First-principles data

Fm-3m Ir(100)/Amm2 KNbO₃(010) interface; r2SCAN+rVV10 (remark: this method failed a lab check: work of separation); work of separation per unit area 1.33 J m⁻²
P6₃/mmc Mo₂GaC(0001)/P4₂/nmc ZrO₂(101) interface, fit 2; r2SCAN+rVV10 (remark: this method failed a lab check: work of separation); work of separation per unit area 2.09 J m⁻²
Pm-3m Ca3SnO(110) on I4/mmm Ca4Sb2O(001), fit 2; r2SCAN+rVV10 with HSE06 band edges; barrier height for holes going from the film to the substrate 1.44 eV; barrier height for electrons going from the substrate to the film 0.316 eV
P6₃/mmc Ti₂AlN(0001)/P-3m1 CaMg₂As₂(10-11) interface, fit 2; r2SCAN+rVV10 (remark: this method failed a lab check: work of separation); work of separation per unit area 1.93 J m⁻²
P6₃/mmc Cd(10-10)/R-3m B₁₃C₂(01-12) interface, fit 3; r2SCAN+rVV10; work of separation per unit area 2.46 J m⁻²; shortest interfacial contact distance 2.19 angstrom; Φ(film) − Φ(substrate) -1.25 eV
Pm-3n Mo₃Ga(100)/P4/nmm Ba₂OTe(001); r2SCAN+rVV10 with HSE06 band edges (remark: this method failed a lab check: a barrier's change between two metals on one substrate); Φ_Bn 0.282 eV; Φ_Bp 2.13 eV
bilayer MoCu2S4; r2SCAN+rVV10 (remark: this method failed a lab check: work of separation); separation energy per unit area 0.270 J m⁻²
R-3m RbLaO2(10-14) on I-42d CuAlS2(110); r2SCAN+rVV10 with HSE06 band edges; barrier height for holes going from the film to the substrate -0.985 eV; barrier height for electrons going from the substrate to the film 0.625 eV
pyrite-type SiN₂; r2SCAN meta-GGA; volume per atom 7 Å³/atom
single-layer Bi₂Te₃ on a NbSe₂ electrode; r2SCAN+rVV10; unrelaxed work of adhesion 0.279 J m⁻²; interlayer distance 3.38 angstrom; work function Φ of the contact 5.80 eV; change in vacuum level upon adsorption of the 2D material -0.415 eV
P2₁/m Ir₄Si₅(001)/I-42m Cu₂CdGeTe₄(001) interface; r2SCAN+rVV10; shortest interfacial contact distance 2.46 angstrom; interface dipole 0.262 eV
HfSi2 on CdZnTe2(110); r2SCAN meta-GGA; interfacial energy σ 0.749 J m⁻²
MgNbRu2 (P4/mmm); r2SCAN meta-GGA; exothermicity of the reaction with Mg(s) 0.03 eV per Mg atom; first-step mass gain due to Mg uptake 1.9 %
Pm-3n W(111) on Pmn21 Cu3AsS4(010); r2SCAN+rVV10; shortest interfacial contact distance 2.36 angstrom; interface dipole -0.761 eV
2D heterostructure InOBr/SiH; r2SCAN+rVV10; binding energy E_b 6.91 meV/Å²; interlayer distance 2.77 angstrom; interface dipole -0.0114 eV
Mg₂Si₂AsP₃ (C2); r2SCAN meta-GGA; bulk modulus K 75 GPa